{"formula": "Tl2CuAsO4", "sg": "P21", "xc": "r²SCAN", "barrier height for polarisation switching, upper bound [meV atom⁻¹]": 50.7, "upper limit on the depth of the polar energy well [meV atom⁻¹]": 33.2, "energy of the nonpolar reference structure relative to the polar phase [meV atom⁻¹]": 33.5}
{"formula": "ZnIr5Mg2B2", "sg": "P4/mbm, tetragonal", "xc": "r²SCAN", "width of the hyperbolic region [eV]": 0.00}
{"formula": "ZrSr6O8", "sg": "Fm-3m, cubic", "case": "vanadium at the zirconium position", "xc": "r2SCAN with HSE06 band edges", "luminescence band width at room temperature for capture of a hole by the defect with charge 0 [eV]": 0.64}
{"formula": "IrFe2Ta", "sg": "P4/mmm, tetragonal", "xc": "r²SCAN", "electric field gradient V_zz at Ta [×10²¹ V/m²]": 2.26, "magnitude of the Ta quadrupole coupling constant [MHz]": 173, "frequency of the uppermost Ta NQR line [MHz]": 37.1, "(V_xx − V_yy)/V_zz at the Fe site": 0.09}
{"formula": "Al0.7Ga0.3O1.5 on Ge", "xc": "r²SCAN", "remark": "a learned potential made the glass; this method failed its lab check", "mass density of the insulator [g/cm3]": 3.604, "high-frequency dielectric constant of the insulator": 2.867}
{"formula": "TiCrSe4", "sg": "P2/m, monoclinic", "xc": "r2SCAN+SOC", "magnetic anisotropy energy density [MJ/m³]": 0.039, "E_MAE [meV per magnetic atom]": 0.032}
{"formula": "YbTaRu2", "sg": "P4/mmm", "xc": "r²SCAN", "4d-projected electron count per Ru site in the occupied bands": 7.4, "DOS-weighted average of E − E_F over occupied Ru 4d states [eV]": -2.51}
{"formula": "Ir2RhYB", "sg": "P4/mmm, tetragonal", "xc": "r²SCAN", "electric field gradient V_zz at Rh [×10²¹ V/m²]": -0.85, "electric field gradient V_zz at Ir [×10²¹ V/m²]": -14.8, "(V_xx − V_yy)/V_zz at the Ir site": 0.35}
{"formula": "TlBaFe2Br8", "sg": "P1", "xc": "r2SCAN+U+rVV10", "effective mass of electrons along the crystallographic b axis [m₀]": 9.8}
{"formula": "karrooite (Ti2MgO5)", "sg": "Cmcm, orthorhombic", "case": "geometry: r2SCAN", "xc": "G0W0@r2SCAN", "calculated minimum direct energy gap [eV]": 4.77, "measured": "band gap 3.6 eV (298 K)"}
{"formula": "Ca2PtAg", "sg": "P21/m", "xc": "r²SCAN", "electric field gradient V_zz at Pt [×10²¹ V/m²]": 10.4, "(V_xx − V_yy)/V_zz at the Pt site": 0.13}
{"formula": "In3Pt2PdZr3", "sg": "P-62m, hexagonal", "xc": "r²SCAN", "electric field gradient V_zz at Pt [×10²¹ V/m²]": 20.7, "(V_xx − V_yy)/V_zz at the Pt site": 0.00}
{"formula": "LaSe2", "sg": "P2_1/c, monoclinic", "xc": "HSE06+SOC", "lowest principal conductivity over scattering time at room temperature without doping [×10¹⁸ per Ω m s]": 2.6e-06}
{"formula": "PtRh3Ru3", "sg": "P6_3/m, hexagonal", "xc": "r²SCAN", "(V_xx − V_yy)/V_zz at the Ru site": 0.66}
{"formula": "EuCuSeF", "sg": "P4/nmm", "xc": "r2SCAN+U", "Curie–Weiss temperature [K]": 0.75}
{"formula": "TaMn4Rh", "sg": "F-43m", "xc": "r²SCAN", "Curie–Weiss temperature [K]": -2060}